First-principles data

formula, symmetry, case, theory, remark, result
Pd₄PtNiGe₃ (palladium platinum nickel germanide), P1, -, r²SCAN, -, a 3.533 Å; b lattice parameter 6.490 Å; unit-cell edge length c 6.530 Å
LiCl₂ (lithium chloride), P1̄, "neutral Va_Cl center (1-fold site), 24-atom cell, Li-rich", r²SCAN, doubtful: it includes the strain energy of another functional's geometry, ΔEf -1.05 eV
BaLa₅Sb₆ (barium lanthanum antimonide), C2/m, "K_La center (site 3 of 3), 1 in 15", PBEsol, -, density of states within about 0.4 eV of the Fermi energy 0.605 states/eV per atom
Ti3Pt2NiSi3, Imm2, -, PBEsol, -, formation enthalpy -0.91 eV/atom
ordered Hf₀.₈Zr₀.₂S₁.₆Te₀.₄, -, "P_S center (site 2 of 4) in a sheet, 1 in 24", optPBE-vdW, doubtful, vacuum work function 5.61 eV
ordered MgHfSb₀.₇₅As₀.₂₅, Amm2, -, optB88-vdW, -, density of states within about 0.4 eV of the Fermi energy 0.437 states/eV per atom
MgSiO₃ ilmenite, -, "Sb_Si center, 1 in 8", rMGGAC, -, total spin magnetic moment of the cell 1.003 Bohr magnetons; largest on-site spin moment 0.289 Bohr magnetons
Rb₂MnCu₂Te₄ (rubidium manganese copper telluride), -, "(110)-oriented film, about 8 Å thick (on the ordered crystal's own axes)", r²SCAN, -, vacuum work function 4.34 eV